Task: estimate the OFR2 result for CdSiP2 (I-42d) (-1.5% biaxial strain in the (001) plane).
Answer: electron band mass 0.34 mₑ

Task: estimate the LMBJ result for WSr3S6 (C2/m).
Answer: electron band mass 0.72 mₑ

Q: What does r²SCAN+D3(BJ) give for Bi4Se7S (Cm) (-2.4% uniaxial strain along [010], other dimensions held)?
A: The electron band mass is 0.24 mₑ.

Q: What does HLE17 give for NaCl (R3m) (on the lattice of AgCl)?
A: The electron band mass is 0.54 mₑ.

Q: What does HSE06 hybrid DFT give for Zn5CdS5Se (P3m1)?
A: The electron band mass is 0.19 mₑ.

Q: What does DFT-LDA give for CdK4As2 (R-3m)?
A: The electron band mass is 0.23 mₑ.

Task: estimate the TASK result for HfAg2SO6 (Fm-3m) (remark: doubtful).
Answer: electron band mass 0.35 mₑ

Q: What does HSE06 hybrid DFT give for NiAs-type MgTe (P6_3/mmc) (+4.5% biaxial strain in the (0001) plane)?
A: The electron band mass is 0.27 mₑ.

Q: What does GLLB-SC give for C8H6Se2 (P2_1/c) (remark: doubtful)?
A: The electron band mass is 2.79 mₑ.

Task: estimate the PBEsol+D3 result for CSe2 (P4_2/mnm) (remark: doubtful: it relaxed to a cell whose proportions differ from the given one's by over 8%).
Answer: electron band mass 0.82 mₑ

Q: What does rVV10 give for PbH3Br (Cmc21)?
A: The electron band mass is 0.30 mₑ.

Task: estimate the GGA-PBEsol result for MgBeSi2As4 (I-4) (-3% biaxial strain in the (001) plane).
Answer: electron band mass 0.32 mₑ

Q: What does GGA-PBEsol give for Ca4BaTe3Se2 (Cm) (remark: doubtful)?
A: The electron band mass is 0.36 mₑ.

Q: What does GGA-PBEsol give for InAl4P4As (I-4) (remark: doubtful)?
A: The electron band mass is 0.33 mₑ.

Task: estimate the r²SCAN+D3(BJ) result for HSbTe2 (C2/m).
Answer: electron band mass 0.33 mₑ

Task: estimate the r2SCAN meta-GGA result for OsRbF6 (R-3m).
Answer: electron band mass 5.27 mₑ

Q: What does r2SCAN meta-GGA give for BaRbCl3 (R-3) (on the lattice of RbPbCl3)?
A: The electron band mass is 0.47 mₑ.

Q: What does HSE06+D3(BJ) give for HfSn2S4Se2 (C2/m)?
A: The electron band mass is 0.83 mₑ.

Task: estimate the GLLB-SC result for ZrAl4GeS10 (Amm2) (+1% biaxial strain in the (100) plane) (remark: doubtful).
Answer: electron band mass 0.62 mₑ

Task: estimate the rVV10 result for C5H12Se4 (I-4) (remark: doubtful).
Answer: electron band mass 0.49 mₑ

Q: What does HISS give for C10H6B2F4N4 (C2/m)?
A: The electron band mass is 3.10 mₑ.

Q: What does GFN1-xTB (tight binding) give for W4S3Se5 (Pm) (-0.8% biaxial strain in the (001) plane) (remark: doubtful: it relaxed to a cell whose proportions differ from the given one's by over 8%)?
A: The electron band mass is 0.60 mₑ.

Q: What does BLYP give for Ge3SeTe2 (P3m1) (remark: doubtful: it relaxed to a cell whose proportions differ from the given one's by over 8%)?
A: The electron band mass is 0.27 mₑ.

Task: estimate the GGA-PBEsol result for CdSrGeSe4 (Ama2).
Answer: electron band mass 0.43 mₑ